Computed values

With DFT-LDA, we obtain for NbTi2MoS8 [P-6m2, #187] (keeping the NbW2MoS8 lattice) a density of electronic states g(E) within roughly 0.4 eV on either side of the Fermi level of 0.398 states/eV per atom.
Calculations on ordered Hf0.5Zr0.5N [P-6m2, #187] (P-6m2 configuration, 50% heteroatomic pairs) with AM05 (remark: doubtful: the k-mesh, or the interpolation on it, may be too coarse) yield a density of electronic states g(E) within roughly 0.4 eV on either side of the Fermi level of 0.239 states/eV per atom.